Simulation summary

cubic antiperovskite Ca3GeO (space group Pm-3m), (110) surface by DFT (r2SCAN) → ionisation energy 1.80 eV
(0001)-oriented ordered K0.5Na1.5ThP2 surface (space group No. 164) by r²SCAN+rVV10 → ionisation energy 2.39 eV